When HfTi3Bi2P2 in P3m1 is calculated with MACE-MPA-0 (machine-learned potential), the formation energy is -0.77 eV/atom.
When ordered K0.5Li0.5Br in Cmcm is calculated with HSE06, the formation energy is -1.82 eV/atom.
We ran HSE06 on Mg2Cd2HgSeTe4 in Cm and found that its formation energy is -0.73 eV/atom.
We ran TM on Bi3SbSe2Te4 in Pm (remark: doubtful: it includes the strain energy of another functional's geometry) and found that its formation energy is -0.30 eV/atom.
When thortveitite-type scandium digermanate is calculated with HSE06, the formation energy is -2.67 eV/atom.
When SrLa2Sn2 in P4/mbm is calculated with PBEsol, the formation energy is -0.69 eV/atom.
We ran AM05 on GeO2 in C2/m (remark: doubtful: it includes the strain energy of another functional's geometry) and found that its formation energy is -1.48 eV/atom. Experimentally, GeO2 (phase not stated) has a formation enthalpy of -128.6 kcal/mol (298 K).
We ran MACE-MPA-0 (machine-learned potential) on alpha-magnesium silver antimonide and found that its formation energy is -0.23 eV/atom.
When Rh2Nb2AsP in P21/m is calculated with BEEF-vdW, the formation energy is -0.73 eV/atom.
When a free-standing 2D crystal of Bi2Sb2STe5 in P2/m (1 monolayer) is calculated with r2SCAN+rVV10 (remark: doubtful: it includes the strain energy of another functional's geometry), the formation energy is -0.16 eV/atom.
We ran r2SCAN+SOC on TiZnBi in I4/mmm (remark: doubtful: it includes the strain energy of another functional's geometry) and found that its formation energy is -0.17 eV/atom.
We ran r2SCAN+rVV10 on ordered In0.5Al0.5S in Pnma and found that its formation energy is -0.94 eV/atom.